When LiMgAu2 (No. 65) is calculated with DFT (LDA), the electronic density of states near the Fermi level (within about 0.4 eV) is 0.272 states/eV per atom.